Simulation summary

When trigonal BiGeTaO6 in P312, #149 is calculated with r2SCAN+rVV10, the density is 8.18 g/cm³, the energy above competing phases is 66 meV/atom and the cohesive energy is 5.78 eV/atom.

When monoclinic Sn4SrCs2 in P2_1/m, #11 is calculated with r2SCAN, the density is 4.57 g/cm³, the energy above competing phases is 11 meV/atom and the cohesive energy is 2.80 eV/atom.